r2SCANh predicts that BPS₄ (space group P4̄3n, no. 218) has a ΔH_f of -0.34 eV per atom.

r2SCAN+U predicts that Fe₃VO₆ (space group P1, no. 1) has a ΔH_f of -1.88 eV per atom.

r2SCAN+U predicts that CsNiO₂ (space group C2/m, no. 12) has a ΔH_f of -1.23 eV per atom.

r2SCAN+U predicts that CaFe2O4 (space group C2221) has a ΔH_f of -2.08 eV per atom. Experiment gives CaFe2O4 (Pnma) a formation enthalpy of -363.37 kcal/mol (298 K).